Computed values

compound & space group & theory & result & experiment \\
\hline
Cr1 Cu2 Fe1 S4 & No. 82 & r2SCAN & mass density 4.17 g cm⁻³; cohesive energy 4.02 eV atom⁻¹; electronic density of states at the Fermi level N(EF) 0.40 per eV per atom & - \\
monoclinic Lu2O3 & C2/m & r2SCAN & mass density 10.28 g cm⁻³; E_compound − E_competing phases 43 meV atom⁻¹; cohesive energy 7.25 eV atom⁻¹ & Lu2O3 (Ia-3): density 9.42 g/cm³ (theoretical density) \\
Ba1 Mg1 Te2 & No. 14 & r2SCAN+rVV10 & mass density 4.71 g cm⁻³; cohesive energy 3.79 eV atom⁻¹ & - \\
Fe6 Ga6 Hf1 & No. 12 & r2SCAN & mass density 8.62 g cm⁻³; E_compound − E_competing phases 16 meV atom⁻¹; cohesive energy 4.18 eV atom⁻¹; electronic density of states at the Fermi level N(EF) 0.41 per eV per atom & - \\
As2 Co2 Mn1 V1 & No. 122 & r2SCAN & mass density 7.40 g cm⁻³; E_compound − E_competing phases 13 meV atom⁻¹; cohesive energy 4.23 eV atom⁻¹; electronic density of states at the Fermi level N(EF) 0.42 per eV per atom & - \\
Cr1 Gd1 O4 & No. 88 & r2SCAN+U & mass density 6.24 g cm⁻³; E_compound − E_competing phases 10 meV atom⁻¹ & - \\
In1 Pd1 Zr1 & No. 190 & PBE & mass density 8.76 g cm⁻³; E_compound − E_competing phases -20 meV atom⁻¹; cohesive energy 4.68 eV atom⁻¹; electronic density of states at the Fermi level N(EF) 0.57 per eV per atom & - \\
B1 Eu1 Ga1 S4 & No. 3 & r2SCAN & mass density 4.15 g cm⁻³; E_compound − E_competing phases 136 meV atom⁻¹; cohesive energy 4.36 eV atom⁻¹ & - \\
LuTi2Se4 & C2/m & r2SCAN & mass density 6.26 g cm⁻³; E_compound − E_competing phases 56 meV atom⁻¹; cohesive energy 4.96 eV atom⁻¹; electronic density of states at the Fermi level N(EF) 0.26 per eV per atom & - \\
Ni1 O3 Sr1 & No. 186 & PBE & mass density 5.17 g cm⁻³; E_compound − E_competing phases -66 meV atom⁻¹; cohesive energy 4.82 eV atom⁻¹ & - \\
Th2S3-type Ti₂O₃ & - & r2SCAN & mass density 5.31 g cm⁻³; E_compound − E_competing phases -21 meV atom⁻¹; cohesive energy 6.74 eV atom⁻¹ & Ti2O3 (R-3c): cohesive energy 6.641 eV per atom (heats of formation); Ti2O3 (hexagonal, R-3c): density 4.6 g/cm³ (theoretical density) \\
CoFeN & P4mm & r2SCAN & mass density 7.24 g cm⁻³; E_compound − E_competing phases 200 meV atom⁻¹; cohesive energy 4.68 eV atom⁻¹; electronic density of states at the Fermi level N(EF) 0.52 per eV per atom & - \\
Cs1 Mn1 Sb2 & No. 139 & PBE & mass density 5.13 g cm⁻³; E_compound − E_competing phases 96 meV atom⁻¹; cohesive energy 2.66 eV atom⁻¹; electronic density of states at the Fermi level N(EF) 0.52 per eV per atom & - \\
C1 Nb4 P3 & No. 194 & r2SCAN & mass density 6.67 g cm⁻³; cohesive energy 6.45 eV atom⁻¹; electronic density of states at the Fermi level N(EF) 0.24 per eV per atom & - \\
Re2OsC & P-3m1 & r2SCAN & mass density 19.61 g cm⁻³; E_compound − E_competing phases 33 meV atom⁻¹; cohesive energy 7.76 eV atom⁻¹; electronic density of states at the Fermi level N(EF) 0.34 per eV per atom & - \\
NdSnSb3 & C2/m & r2SCAN+rVV10 & mass density 7.21 g cm⁻³; E_compound − E_competing phases 38 meV atom⁻¹; electronic density of states at the Fermi level N(EF) 0.30 per eV per atom & - \\
Cu1 Li1 Nb1 O4 & No. 15 & LDA & mass density 4.98 g cm⁻³ & - \\
Al2 Ni3 Zn1 & No. 164 & PBE & mass density 6.75 g cm⁻³; cohesive energy 4.23 eV atom⁻¹; electronic density of states at the Fermi level N(EF) 0.49 per eV per atom & - \\
Cs1 Ge2 & No. 194 & r2SCAN & mass density 4.91 g cm⁻³; cohesive energy 2.96 eV atom⁻¹; electronic density of states at the Fermi level N(EF) 0.34 per eV per atom & - \\
La3Ti2N6 & I4/mmm & r2SCAN & mass density 6.19 g cm⁻³; cohesive energy 6.17 eV atom⁻¹; electronic density of states at the Fermi level N(EF) 0.24 per eV per atom & - \\
Br1 I1 S1 V2 & No. 10 & r2SCAN+rVV10 & mass density 4.93 g cm⁻³; E_compound − E_competing phases 61 meV atom⁻¹; cohesive energy 4.29 eV atom⁻¹ & - \\
Mn2Rh3As & Immm & r2SCAN & mass density 9.82 g cm⁻³; cohesive energy 4.75 eV atom⁻¹; electronic density of states at the Fermi level N(EF) 0.257 per eV per atom & - \\
solid hydrogen peroxide (H₂O₂) & No. 92 & r2SCAN & mass density 1.86 g cm⁻³; E_compound − E_competing phases 272 meV atom⁻¹; cohesive energy 3.11 eV atom⁻¹ & density 1.71 g/cm³ (solid, solid, given as specific gravity), cohesive energy 2.9044 eV per atom (tetragonal, 0 K) \\
F7 I1 & No. 41 & r2SCAN+rVV10 & mass density 3.92 g cm⁻³; E_compound − E_competing phases -105 meV atom⁻¹; cohesive energy 2.43 eV atom⁻¹ & density 3.62 g/cm³ (I, orthorhombic, 128 K) \\